| Compound | Method | Result |
|---|---|---|
| 4H-SiC, doped with 10^20.7 cm⁻³ Al, grown at 2200 °C with anion share 1 | VASP (PBEsol) | log10 of the holes per cm³ 20.70; acceptor level 0.160 eV; log10 of the solubility per cm³ 20.70; supersaturation -0.00406 eV |
| SnSe with 10^16 potassium dopant atoms per cubic centimetre, synthesized at 400 °C with the anion share set to 1 | VASP (PBEsol with hybrid band edges) | log10 of the holes per cm³ 18.57; log10 of the compensating charge per cm³ 12.61; supersaturation -0.437 eV |
| CuI with 10^16 sulfur dopant atoms per cubic centimetre, synthesized at 350 °C with the anion share set to 0.69 | VASP (PBEsol with hybrid band edges) | log10 of the holes per cm³ 19.05; acceptor level 0.327 eV; log10 of the solubility per cm³ 18.19; supersaturation -0.138 eV |
| MoS2 with 10^20.7 niobium dopant atoms per cubic centimetre, synthesized at 1100 °C with the anion share set to 0.9 | VASP (PBEsol) | log10 of the holes per cm³ 20.70; acceptor level 0.0980 eV; log10 of the solubility per cm³ 21.00; supersaturation -0.250 eV |
| WSe2–WS2 alloy (40% WS2) doped with Nb to 10^20.6 cm⁻³ and grown at 1100 °C at anion share 0.6 | VASP (PBEsol with hybrid band edges) | log10 of the holes per cm³ 20.60; acceptor level 0.158 eV; log10 of the solubility per cm³ 20.68; supersaturation -0.0521 eV |
| ZnTe:As,Cl ([As] = 10^20.6 cm⁻³, [Cl] = 10^18.8 cm⁻³) grown at 1000 °C with anion share 0.25 | VASP (PBEsol) | log10 of the holes per cm³ 20.59; log10 of the solubility per cm³ 20.47; supersaturation 0.0903 eV |
| ZnTe with 10^17.5 phosphorus dopant atoms per cubic centimetre, synthesized at 500 °C with the anion share set to 0.6 | VASP (PBEsol with hybrid band edges) | log10 of the holes per cm³ 17.42; acceptor level 0.0447 eV; log10 of the compensating charge per cm³ 12.05; supersaturation 0.0484 eV |
| GaSb, doped with 10^20.7 cm⁻³ Be, grown at 700 °C with anion share 0.85 | HSE (33% exact exchange) defect energies in mass action | log10 of the holes per cm³ 20.57; log10 of the solubility per cm³ 20.25; supersaturation 0.253 eV |
| GaAs with 10^16.95 beryllium dopant atoms per cubic centimetre, synthesized at 750 °C with the anion share set to 0.6 | HSE (33% exact exchange) defect energies in mass action | log10 of the holes per cm³ 16.93 |
| InP grown in a hydrogen ambient (10^−1 bar, 600 °C, anion share 0.45) with Zn at a doping level of 10^18.45 cm⁻³ and given a post-growth anneal at 550 °C | Our DFT code (r2SCAN) | log10 of the holes per cm³ 18.37; log10 of the compensating charge per cm³ 14.57; supersaturation -0.232 eV |
| GaP, doped with 10^17.1 cm⁻³ Zn, grown at 1000 °C with anion share 0.55 and 10^−2 bar of hydrogen, annealed at 500 °C | Our DFT code (r2SCAN) | log10 of the holes per cm³ 17.07; log10 of the compensating charge per cm³ 12.03; log10 of the solubility per cm³ 20.37; supersaturation -1.47 eV |
| WS2, doped with 10^20.55 cm⁻³ Nb, grown at 900 °C with anion share 0.8 | VASP (PBEsol) | log10 of the holes per cm³ 20.55; acceptor level 0.110 eV; supersaturation -0.183 eV |